{"formula": "a-InZnO (In:Zn = 1:3)", "case": "Zn atom (bonded to 4 O; 2.81 Å from the defect) at an O vacancy holding one H (charge -1; as H on metal; the missing O was bonded to 1 In and 3 Zn; nearest metals Zn at 1.5 Å, Zn at 1.8 Å, In at 2.0 Å, Zn at 2.5 Å and Zn at 3.1 Å)", "xc": "LAK on r²SCAN geometries", "remark": "such values missed their lab check; a learned potential made the glass; it may ionize in a larger cell; metals trap two of the electrons, and in HSE06 such forms are almost never as stable as charge +1", "quadrupole coupling C_Q of ⁶⁷Zn [MHz]": 36.7}
{"formula": "hexagonal vanadium disilicide (VSi2)", "sg": "P6_222", "case": "slip by [0001] on (01-10), slip between atomic layers separated by 0.64 Å", "xc": "LDA on r²SCAN geometries", "remark": "not checked against measurements", "unstable stacking fault energy (relaxed only along the normal) [mJ/m²]": 3279}
{"formula": "amorphous indium gallium zinc oxide with an atomic ratio of In:Ga:Zn = 5:1:6", "case": "O atom (neighbours Zn at 1.88 Å (which has 4 O), In at 2.02 Å (5 O), In at 2.12 Å (6 O); 3.77 Å from the defect) at an O vacancy holding one H (charge +1; as H on metal; the missing O was bonded to 1 In, 1 Ga and 2 Zn; nearest metals Zn at 1.9 Å, In at 2.0 Å, Ga at 2.9 Å, Zn at 3.5 Å and Zn at 3.6 Å)", "xc": "LAK ΔSCF on r²SCAN geometries", "remark": "not checked against measurements; a learned potential made the glass; includes a lasting rearrangement of the glass; without the cell's charged background, about 0.2 eV higher per unit of positive charge", "core-level O 1s binding-energy shift (relative to its element's mean in the defect-free film) [eV]": -0.67}
{"formula": "gas-phase reaction IrHCl2 → IrCl + HCl", "xc": "transition-state theory on r²SCAN-D4//PBE0-D3(BJ)", "remark": "not checked against measurements; the saddle lies below the separated products; spin-orbit coupling is treated only roughly", "log10 of the high-pressure rate constant in s⁻¹ (200 °C)": -13.5, "log10 of the high-pressure rate constant in s⁻¹ (300 °C)": -8.3, "log10 of the high-pressure rate constant in s⁻¹ (400 °C)": -4.7}
{"formula": "amorphous indium gallium zinc oxide with an atomic ratio of In:Ga:Zn = 2:2:1", "case": "In atom (bonded to 5 O; 2.69 Å from the defect) at interstitial H (charge +1; as a hydroxyl; nearest metals Zn at 2.4 Å, In at 2.6 Å, In at 2.7 Å, Zn at 2.8 Å and Ga at 2.9 Å)", "xc": "LAK on r²SCAN geometries", "remark": "such values missed their lab check, which had only other elements; a learned potential made the glass", "quadrupole coupling C_Q of ¹¹⁵In [MHz]": -154}
{"formula": "reorganized amorphous SiO2 surface with free OH sites after HCl adsorption to a coverage of 0.7 nm⁻²", "case": "1.45 nm² surface cell", "xc": "r²SCAN+rVV10", "remark": "a rebuilt layer, which a real surface needn't reach; one patch of a glass that a learned potential made", "mean Bader charge (added H bonded to 1 O) [e]": 0.62, "mean H-O bond length (added H bonded to 1 O) [Å]": 0.965}
{"formula": "tetragonal dizinc stannate (Zn2SnO4)", "sg": "P4_122", "case": "Au incorporated on the Zn sublattice (AuZn), Wyckoff position 4c, coordinated by 4 O at an average distance of 1.99 Å", "xc": "r²SCAN", "remark": "the spin is unsure", "unpaired electrons (charge +2)": 3, "unpaired electrons (charge +1)": 2, "unpaired electrons (charge 0)": 1, "unpaired electrons (charge -1)": 0.0, "local moment on the Au atom (charge +2, in its PAW sphere) [μB]": 0.83, "local moment on the Au atom (charge +1, in its PAW sphere) [μB]": 0.74}
{"formula": "gas-phase dissociation GeCl3(OtBu) → GeCl2(OtBu) + Cl", "xc": "PBE0-D3(BJ)//ωB97X-D3(BJ)", "remark": "not checked against measurements", "bond dissociation energy at 0 K [eV]": 3.79}
{"formula": "N on O's site in amorphous In-Ga-Zn oxide (In:Ga:Zn = 2:1:1)", "case": "at an O site originally bonded to Ga at 1.84 Å, Zn at 1.86 Å, In at 2.14 Å, Fermi level at the conduction band minimum, against ½N2 and ½O2", "xc": "HSE06", "remark": "a learned potential made the glass; not checked against measurements, and a related check on crystals missed; one site in one model; includes a lasting rearrangement of the glass", "formation energy (charge +1) [eV]": 4.71}
{"formula": "TiN(111) terminated by a full O overlayer where the next N plane would sit, with one H per three O", "case": "reaction O-H* + Hf(NO3)4 → O-Hf(NO3)3* + HNO3, 0.93 nm² supercell", "xc": "r²SCAN+rVV10", "remark": "not checked against measurements", "reaction energy (from the separated reactants to the separated products) [eV]": -0.74, "reaction energy (from the separated reactants to the separated products, with the surface annealed) [eV]": -0.85}
{"formula": "gas-phase dissociative ionization e⁻ + Si(SiMe3)Cl3 → SiCl3⁺ + SiMe3 + 2 e⁻", "xc": "B2GP-PLYP-D3(BJ)//ωB97X-D3(BJ)", "remark": "not checked against measurements", "thermochemical threshold energy at 0 K [eV]": 11.41}
{"formula": "gaseous WO2", "case": "name: tungsten dioxide", "xc": "binary-encounter-Bethe (BEB) theory on Hartree-Fock orbitals with an ωB97M-V threshold", "remark": "not checked against measurements; Hartree-Fock's electronic state may differ from DFT's; spin-contaminated", "peak total electron-impact ionization cross section [Å²]": 7.25, "electron energy at the peak of the ionization cross section [eV]": 84}
{"formula": "amorphous Al2O3 with 7.2 OH per nm²", "case": "reaction O-H* + MoCl5 → O-MoCl4* + HCl at a full inhibitor layer of dichlorodimethylsilane (bound by SiMe2Cl2 + H* → SiC2H6Cl* + HCl; 3.6 per nm²), less one molecule per cell,, 1.11 nm² cell", "xc": "HSE06-D3(BJ)//r²SCAN+rVV10", "remark": "not checked against measurements; one patch of a glass that a learned potential made; the slab has a lower form", "transition-state energy (relative to the separated reactants) [eV]": 0.38, "activation barrier (from the adsorbed state) [eV]": 1.24, "shift of the transition-state energy by the inhibitor (inhibited less uninhibited surface, each at its best site) [eV]": 1.83, "reaction energy (from the separated reactants to the adsorbed products) [eV]": -0.28, "reaction energy (from the separated reactants to the separated products) [eV]": -0.70}
{"formula": "a-InGaO (In:Ga = 3:1)", "case": "O atom (of a hydroxyl; neighbours Ga at 1.93 Å (which has 4 O), In at 2.23 Å (6 O); H at 0.980 Å; 0.98 Å from the defect) at interstitial H (charge +1; as a hydroxyl; nearest metals Ga at 2.5 Å, In at 2.7 Å, Ga at 2.9 Å, Ga at 3.2 Å and In at 3.2 Å)", "xc": "LAK ΔSCF on r²SCAN geometries", "remark": "a learned potential made the glass; without the cell's charged background, about 0.2 eV higher per unit of positive charge", "core-level O 1s binding-energy shift (relative to its element's mean in the defect-free film) [eV]": 2.26}
{"formula": "the gas-phase dissociation SiH(OMe)3 → SiH(OMe)2 + OCH3", "xc": "B2GP-PLYP-D3(BJ)//ωB97X-D3(BJ)", "remark": "not checked against measurements", "bond dissociation energy at 0 K [eV]": 5.19}
{"formula": "TaRuTe4", "sg": "Pmn21", "case": "r2SCAN structure, axes a < b < c", "xc": "PBEsol + Boltzmann transport with a constant mean free path", "remark": "the same calculation in r2SCAN missed its lab check; without dispersion, so weakly bound layers or chains may lie too far apart; a component's sign depends on the scattering that is assumed; so anisotropic that a polycrystal's value can lie far from the mean", "ordinary weak-field Hall coefficient at 295 K (negative if electron-like) (field along a) [×10⁻¹⁰ m³/C]": 40.9, "ordinary weak-field Hall coefficient at 295 K (negative if electron-like) (field along b) [×10⁻¹⁰ m³/C]": 9.76, "ordinary weak-field Hall coefficient at 295 K (negative if electron-like) (field along c) [×10⁻¹⁰ m³/C]": 3.76, "ordinary weak-field Hall coefficient at 295 K (negative if electron-like) (averaged over directions) [×10⁻¹⁰ m³/C]": 18.1}
{"formula": "bare Mo(110)", "case": "C atom (bonded to 3 H and S) of intact adsorbed MeSH, coverage 0.89 per nm²", "xc": "r²SCAN on r²SCAN+rVV10 geometries", "remark": "at best metastable, as a reacted form is lower", "Bader charge of C (ground state) [e]": -0.13, "Bader charge of C (with the core hole, counting its charge) [e]": -1.11, "adsorbate's gain of Bader electrons with the core hole (which overstates the charge transfer)": 0.70}
{"formula": "CH2C/Ru(10-11)", "xc": "optB88-vdW//rev-vdW-DF2", "remark": "the same calculation in rev-vdW-DF2 missed its lab check", "formation energy (against CH4(g) and H2(g)) [eV]": 1.25}
{"formula": "GeCl⁺ + NH2⁻ channel in the electron-impact ion-pair dissociation of gas-phase GeCl(NH2)", "xc": "CCSD(T)//ωB97X-D3(BJ)", "remark": "not checked against measurements", "thermochemical threshold energy at 0 K [eV]": 10.43}
{"formula": "amorphous Ga-Zn oxide (Ga:Zn = 1:2)", "case": "O atom (neighbours Ga at 1.86 Å (which has 4 O), Zn at 1.99 Å (3 O), Zn at 2.00 Å (4 O), Zn at 2.03 Å (3 O); 2.91 Å from the defect) at an O vacancy (charge +1; the missing O was bonded to 4 Zn; nearest metals Zn at 1.8 Å, Zn at 2.2 Å, Zn at 2.2 Å, Zn at 2.5 Å and Zn at 3.3 Å)", "xc": "HSE06 on r²SCAN geometries", "remark": "a learned potential made the glass; it may ionize in a larger cell; this form is never the stable one in HSE06", "net s spin on the atom (in its PAW sphere) [electrons]": 0.016, "net p spin on the atom (in its PAW sphere) [electrons]": 0.035}
{"formula": "free-standing monolayer 1H-MoS2 with O in place of both S atoms of one column", "case": "2D periodic supercell with 81 atoms", "xc": "HSE06+rVV10 on r²SCAN+rVV10 geometries", "highest filled level relative to the vacuum [eV]": -6.43, "lowest empty level relative to the vacuum [eV]": -4.36}
{"formula": "Cl-terminated Si(111) (initially one Cl per surface Si) with 7.8 Cl atoms per nm² replaced by F", "case": "recoil ejection of SiF from the surface, one run with SiF recoiling as a unit at an initial 7.584 eV along the outward normal, bound to the surface by 3 Si–Si bonds, its Si starting 1.61 Å below the uppermost atom, 1.15 nm² supercell at 0 K", "xc": "r²SCAN molecular dynamics", "largest displacement in the slab (as the SiF comes clear) [Å]": 0.36}
{"formula": "amorphous indium gallium zinc oxide with an atomic ratio of In:Ga:Zn = 1:1:4", "case": "Ga atom (bonded to 4 O; 3.86 Å from the defect) at interstitial H (charge -1; as H on metal; nearest metals Zn at 1.6 Å, Zn at 1.9 Å, Zn at 2.6 Å, Zn at 2.8 Å and Zn at 2.9 Å)", "xc": "r²SCAN", "remark": "such values missed their lab check; a learned potential made the glass; usually not the lowest form at this charge; includes a lasting rearrangement of the glass", "quadrupole coupling C_Q of ⁷¹Ga [MHz]": -21.6, "field-gradient asymmetry η": 0.50}
{"formula": "beta-Si3N4", "sg": "P63/m", "case": "P on Si's site, charge +1, no free-carrier scattering, 1e20 defects/cm³", "xc": "r²SCAN + T-matrix and Boltzmann transport", "remark": "this method missed its lab check on dopants that give free carriers; the defect's scattering is probably a little low; this method makes the pure crystal's conductivity far too high", "mean phonon-defect scattering rate (2 THz) [ns⁻¹]": 0.031, "mean phonon-defect scattering rate (3 THz) [ns⁻¹]": 0.36, "mean phonon-defect scattering rate (4 THz) [ns⁻¹]": 0.59, "mean phonon-defect scattering rate (6 THz) [ns⁻¹]": 3.2, "mean phonon-defect scattering rate (8 THz) [ns⁻¹]": 11, "mean phonon-defect scattering rate (12 THz) [ns⁻¹]": 23}